Ba$_{12}$Rh$_5$Ag (C2/m) / r2SCAN+rVV10 / energy of formation -0.16 eV/atom
CaCuO$_2$ (Cmcm) / r2SCAN+U+rVV10 / calculated band gap 1.94 eV; vs experiment: CaCuO2 (P4/mmm): band gap = 1.5 eV
La2RuIrB2 (P21) / r²SCAN / phonon-limited resistivity at 300 K 116.0 μΩ cm
ZnBeTe$_2$ (P-4m2), temperature: 300 / Boltzmann equation in PET-MAD, on a structure that the potential relaxed and DFT didn't / share of the lattice thermal conductivity that is tunnelling between modes at 300 K by the Boltzmann equation in a learned potential 0.20 % / share of the heat-carrying phonons' scattering that is by four-phonon collisions at 300 K by the Boltzmann equation in a learned potential 11.8 % / free path beyond which half of the heat is carried at 300 K by the Boltzmann equation in a learned potential 168.3 nm / lattice thermal conductivity along a at 300 K by the Boltzmann equation in a learned potential 23.66 W/(m K) / lattice thermal conductivity along b at 300 K by the Boltzmann equation in a learned potential 23.66 W/(m K) / lattice thermal conductivity along c at 300 K by the Boltzmann equation in a learned potential 20.92 W/(m K)
Sr$_2$AgCu$_2$V$_3$O$_{12}$ (C2/c) / r2SCAN+U / energy of formation -2.15 eV/atom
Zn$_2$AuGaTe$_4$ (I-42m), temperature: 600, bands: hse06, carriers: holes, doping: 19 / r2SCAN's bands fitted to HSE06's (with spin-orbit coupling) / band gap of the bands used, in HSE06 with spin-orbit coupling 1.02 eV
Cu$_3$ScO$_6$ (Cmmm) / r2SCAN+U / largest atomic moment 0.94 μB / magnetisation 0.00 T / lead of parallel spins over the best other order -46 meV per magnetic atom
LiTa$_3$O$_8$ (C2/c) / Boltzmann equation in the hybrid HSE06 / share of the lattice thermal conductivity that is tunnelling between modes at 300 K by the Boltzmann equation in HSE06 19.92 % / ratio of the best direction's lattice thermal conductivity to the worst's at 300 K by the Boltzmann equation in HSE06 1.37 / lattice thermal conductivity in HSE06 at 300 K in the worst direction 2.40 W/(m K) / mean width of the phonons, as a share of their frequency, at 300 K by the Boltzmann equation in HSE06 4.16 % / mean lattice thermal conductivity at 300 K by the Boltzmann equation in HSE06 2.76 W/(m K)